DFT results

We ran PET-MAD-S 1.6 (machine-learned potential) on Al2Mo3Nb3 in No. 25 (+1.6% uniaxial deformation along [100]) and found that its volume per atom is 16.4 Å^3/atom.
We ran DFT-PBE on CrN2Zr in No. 123 and found that its volume per atom is 10.9 Å^3/atom.
When NbO8TaW2 in No. 6 (+2% uniaxial deformation along [001]) is calculated with DFT-PBEsol, the volume per atom is 11.3 Å^3/atom.
We ran DFT (LDA) on CdSiN2 in R3m (+0.5% biaxial strain in the (0001) plane) and found that its volume per atom is 11.8 Å^3/atom.